DFT results

When pyrochlore Eu₂O₇Sn₂ is calculated with r²SCAN, the averaged Eu self-IFC is 190 N/m, the averaged Sn self-IFC is 424 N/m and the averaged O self-IFC is 194 N/m. We ran r²SCAN on AgTeO2(NO3) (Pbcn) and found that its averaged Ag self-IFC is 53 N/m, its averaged N self-IFC is 889 N/m, its averaged Te self-IFC is 385 N/m and its averaged O self-IFC is 297 N/m. When Z-phase CrNNb is calculated with r²SCAN, the averaged Cr self-IFC is 217 N/m, the averaged Nb self-IFC is 265 N/m and the averaged N self-IFC is 253 N/m. We ran r2SCAN+rVV10 on AsIn₃Te₃ (Cm) and found that its averaged In self-IFC is 117 N/m, its averaged As self-IFC is 144 N/m and its averaged Te self-IFC is 94 N/m. When Cl₃Sc (R-3) is calculated with r2SCAN+rVV10, the averaged Sc self-IFC is 171 N/m and the averaged Cl self-IFC is 83 N/m. We ran r²SCAN on scrutinyite (O₂Pb) and found that its averaged Pb self-IFC is 287 N/m and its averaged O self-IFC is 163 N/m. When Cr₂F₈W (P-1) is calculated with r2SCAN+U, the averaged Cr self-IFC is 191 N/m, the averaged W self-IFC is 586 N/m and the averaged F self-IFC is 130 N/m. We ran r²SCAN on GeSi7 (P-43m) and found that its averaged Ge self-IFC is 208 N/m and its averaged Si self-IFC is 218 N/m. When Mn2CrO4 (C2/c) is calculated with r2SCAN+U, the averaged Mn self-IFC is 241 N/m, the averaged Cr self-IFC is 350 N/m and the averaged O self-IFC is 211 N/m. When half-Heusler ScPtSb (F-43m) is calculated with r²SCAN, the averaged Sc self-IFC is 141 N/m, the averaged Pt self-IFC is 142 N/m and the averaged Sb self-IFC is 164 N/m. When InNOZn (Pmc2₁) is calculated with r²SCAN, the averaged Zn self-IFC is 146 N/m, the averaged In self-IFC is 259 N/m, the averaged O self-IFC is 152 N/m and the averaged N self-IFC is 258 N/m. We ran r2SCAN+U on 8H-BaMnO₃ (P6₃/mmc) and found that its averaged Ba self-IFC is 97 N/m, its averaged Mn self-IFC is 442 N/m and its averaged O self-IFC is 187 N/m. We ran r²SCAN on Ba₃H₂O₅Sc₂ (I4/mmm) and found that its averaged Ba self-IFC is 105 N/m, its averaged Sc self-IFC is 272 N/m, its averaged O self-IFC is 147 N/m and its averaged H self-IFC is 27 N/m. We ran r2SCAN+rVV10 on Cs2MnSe2 (Ibam) and found that its averaged Cs self-IFC is 29 N/m, its averaged Mn self-IFC is 99 N/m and its averaged Se self-IFC is 76 N/m. When MnO₆Si₂Zn (C2/c) is calculated with r2SCAN+U, the averaged Zn self-IFC is 199 N/m, the averaged Mn self-IFC is 148 N/m, the averaged Si self-IFC is 726 N/m and the averaged O self-IFC is 325 N/m. When Bi₂Ca (Cmcm) is calculated with r2SCAN+rVV10, the averaged Ca self-IFC is 48 N/m and the averaged Bi self-IFC is 59 N/m.